## cubic NbW [Fd-3m]
r²SCAN results
shear modulus μ: 76.1 GPa
modulus of elasticity in tension: 207 GPa
ν: 0.36
density: 13.7 g/cc
bulk modulus B: 245 GPa
Ranganathan–Ostoja-Starzewski anisotropy index: 0.55

## tetragonal Ca12Al14O33 [I-4]
r²SCAN results
enthalpy of formation: -3.30 eV atom⁻¹
observed: Ca12Al14O33 (I-43d): formation enthalpy = -19430 kJ/mol (298 K)

## USnTe4 [Cmc21]
r2SCAN+rVV10 results
energy above the ground-state hull: 25 meV atom⁻¹
cohesive energy: 3.86 eV atom⁻¹
density: 7.35 g/cc
SOC-corrected formation energy: -0.609 eV atom⁻¹

## monoclinic Y3Rh4Ga2 [C2/m]
r²SCAN results
mean Y Bader volume: 15.8 Å3
mean Rh Bader volume: 23.4 Å3
mean Ga Bader volume: 16.9 Å3